Computed values

PBEsol run on Ni1 V2 W1 (P4/mmm, #123) finished: volume = 13.0 Å³ per atom
vdW-DF2 run on Co2 Sc2 Zn1(100) surface (Immm, #71), 7.9 Å slab finished: theoretical electronic band gap = 0.00 eV
LDA run on Mg2YPd3 (P4/mmm) finished: density of states within about 0.4 eV of the Fermi energy = 0.428 states/eV per atom
r2SCAN+SOC run on Pt3 Rh1 (Pm-3m, #221) (remark: doubtful: it includes the strain energy of another functional's geometry) finished: ΔEf = -0.02 eV atom⁻¹
PBEsol run on Ga1 Sr3 Zn3(110) surface (P-1, #2), 8.4 Å slab finished: surface energy γ = 0.73 J/m2
r2SCAN+SOC run on Pd2Au2Bi (P4/mbm), (100) surface, 3.6 Å film (remark: doubtful: it includes the strain energy of another functional's geometry) finished: surface energy γ = 1.12 J/m2
HSE06 run on C2 N4 Sr1 Zn1 (P2_1/m, #11), O_N (site 2 of 3), on 1 of 16 sublattice sites finished: cell parameter a = 3.633 angstrom, lattice constant b = 6.473 angstrom, lattice constant c = 10.06 angstrom, average distance from the dopant site to its nearest neighbor = 1.256 angstrom, ΔV/V (per-atom volumes) = -0.224 %
HSE06 run on Cu1 F12 V2, O_F (site 6 of 6) in a sheet, 2.08% O-doped finished: theoretical max. energy gap near EF = 2.307 eV, theoretical E_LUMO − E_HOMO = 2.307 eV, total spin moment per cell = 5 μ_B, maximum atom-resolved spin moment = 1.195 μ_B